Task: estimate the r2SCAN+rVV10 result for the etch step PF3(g) → F (on 1 Si) + PF2 (on 1 N and 1 Si) (PF3 breaking its P-F bond) on bare β-Si3N4(0001) (1.50 nm² cell) (remark: the saddle covers only a later part of the step; the surface is metastable, as it has a lower form; charges from the smooth valence density).
Answer: Σq_Bader (gas-derived atoms, TS) 0.00 e